Calculated properties

r2SCAN run on delafossite LaCuO2 (R-3m, #166) finished: cohesive energy = 5.87 eV per atom